Simulation summary

## TiPt<sub>2</sub>S<sub>2</sub>Se<sub>4</sub>, two-dimensional structure, -1% uniaxial strain along a shortest lattice vector
LDA results
directional harmonic mean hole mass ⟨1/m<sub>h</sub>*⟩⁻¹: 0.264 m0

## cubic thallium(I) iodide [Pm-3m]
r2SCAN results
directional harmonic mean hole mass ⟨1/m<sub>h</sub>*⟩⁻¹: 0.584 m0

## AuAsO<sub>2</sub> [R-3m]
PBE results
directional harmonic mean hole mass ⟨1/m<sub>h</sub>*⟩⁻¹: 1.422 m0

## ordered Cd<sub>0.5</sub>Hg<sub>0.5</sub>Cl<sub>2</sub> [C2/m]
PBE results
directional harmonic mean hole mass ⟨1/m<sub>h</sub>*⟩⁻¹: 1.271 m0